Task: estimate the DFT-PBE result for a (010)-oriented SnGeO4 surface (space group P21/c) (9.9 Å film).
Answer: calculated VBM–CBM gap 0.98 eV

Q: What does DFT-PBE give for Fe2Co3Ga (space group P4/mmm)?
A: The electronic density of states near the Fermi level (within about 0.4 eV) is 0.594 states/eV per atom, the spin polarization near the Fermi level is -36.46 % and the maximum site-projected spin moment is 2.682 μ_B.